Calculated properties

r2SCAN predicts that Gd$_6$PtAg$_2$ in #189 has a shear modulus of 19 GPa and a Young's modulus E of 50 GPa.
r2SCAN predicts that Li$_3$ScCl$_6$ in #12 has a shear modulus of 14.2 GPa and a Young's modulus E of 35 GPa.
Experiment gives CsPbBr3 (Pnma) a Young's modulus of 15.8 GPa. r2SCAN+rVV10 predicts that orthorhombic CsPbBr$_3$ in #62 has a shear modulus of 9 GPa and a Young's modulus E of 23 GPa.
r2SCAN gives CdCrO$_3$(SO$_4$) in #2 a shear modulus of 9 GPa and a Young's modulus E of 22 GPa.
r2SCAN gives rhombohedral RbGeBr$_3$ in #160 a shear modulus of 6 GPa and a Young's modulus E of 15 GPa.
PBE predicts that tetragonal B<sub>2</sub>Co<sub>2</sub>Er in I4/mmm, No. 139 has a shear modulus of 112.9 GPa and a Young's modulus E of 269 GPa.
r2SCAN predicts that LaCuSb$_2$ in #129 has a shear modulus of 28 GPa and a Young's modulus E of 73 GPa.
r2SCAN+rVV10 gives BaPtSi in #198 a shear modulus of 32 GPa and a Young's modulus E of 85 GPa.
r2SCAN predicts that monoclinic Ir<sub>2</sub>Ni<sub>2</sub>ReW in P2<sub>1</sub>/m, No. 11 has a shear modulus of 143 GPa and a Young's modulus E of 374 GPa.
r2SCAN predicts that CeHgF6 in Pmn21 has a shear modulus of 31 GPa and a Young's modulus E of 84 GPa.
r2SCAN predicts that CsNaV$_2$O$_6$ in #15 has a shear modulus of 12.5 GPa and a Young's modulus E of 33 GPa.
r2SCAN predicts that Co$_3$SnGeS$_2$ in #166 has a shear modulus of 65 GPa and a Young's modulus E of 165 GPa.
r2SCAN predicts that V$_3$Cr$_3$BP$_2$ in #189 has a shear modulus of 146.8 GPa and a Young's modulus E of 362 GPa.
r2SCAN gives tetragonal Pt$_2$MnGa a shear modulus of 56.5 GPa and a Young's modulus E of 154 GPa.
r2SCAN predicts that ScCuGe in #216 has a shear modulus of 65 GPa and a Young's modulus E of 162 GPa.
r2SCAN predicts that gamma''-NbNi3 in I4/mmm has a shear modulus of 96 GPa and a Young's modulus E of 254 GPa.
r2SCAN+rVV10 gives Ag2BaSnSe4 in I222 a shear modulus of 15 GPa and a Young's modulus E of 40 GPa.
r2SCAN+rVV10 predicts that tetragonal Cs2HgSnTe4 in I-42m has a shear modulus of 10.3 GPa and a Young's modulus E of 26.2 GPa.
r2SCAN+rVV10 gives BiP$_6$F$_3$ in #2 a shear modulus of 21 GPa and a Young's modulus E of 53 GPa.
r2SCAN predicts that Lu2Ni3 in Cmce has a shear modulus of 35 GPa and a Young's modulus E of 95 GPa.
r2SCAN+rVV10 gives Ag2HgP2 in Cmcm a shear modulus of 16 GPa and a Young's modulus E of 43 GPa.
r2SCAN gives V$_3$ReB$_4$ in #25 a shear modulus of 234.2 GPa and a Young's modulus E of 563 GPa.
r2SCAN predicts that W2CoB2 in Immm (no spin) has a shear modulus of 228 GPa and a Young's modulus E of 564 GPa.
r2SCAN gives CaBeF$_4$ in #141 a shear modulus of 31 GPa and a Young's modulus E of 82 GPa.
r2SCAN predicts that SrPtSn in #62 has a shear modulus of 30 GPa and a Young's modulus E of 80 GPa.
r2SCAN predicts that TlCdICl2 in Pnma has a shear modulus of 9 GPa and a Young's modulus E of 23 GPa.
r2SCAN gives Li2AuBi in F-43m a shear modulus of 14 GPa and a Young's modulus E of 39 GPa.
r2SCAN gives NbCrB$_4$ in #191 a shear modulus of 209 GPa and a Young's modulus E of 491 GPa.
r2SCAN gives Tc$_3$Rh in #194 a shear modulus of 164 GPa and a Young's modulus E of 417 GPa.
r2SCAN gives tetragonal B<sub>2</sub>CCeCo<sub>2</sub> in I4/mmm, No. 139 a shear modulus of 64 GPa and a Young's modulus E of 175 GPa.
r2SCAN predicts that Li$_3$Ni$_4$PtGa$_2$ in #166 has a shear modulus of 59 GPa and a Young's modulus E of 154 GPa.
PBE gives V$_2$ZnC MAX phase a shear modulus of 105 GPa and a Young's modulus E of 258 GPa.